Computed values

With PBE0-D3(BJ) on r²SCAN+rVV10 geometries, we obtain for one Cl2 molecule in amorphous Si₂₈B₆P₄O₇₅ (BPSG, 3 B : 2 P : 14 Si) (deepest energy well in a single cell, centered 2.73 Å from the closest atom of the undisturbed matrix, with a closest contact of 2.93 Å between Cl and O) (remark: not checked against measurements; the glass is a bond-switching model) a solution energy (from the free gas, negative if bound) of -0.37 eV.
Calculations on Au replacing Al (AuAl) in scandium trialuminide (Al₃Sc) [Pm3̄m, cubic] with PBEsol on r²SCAN geometries (remark: not checked against measurements) yield a solution energy (against bulk Au and bulk Al) of -0.78 eV.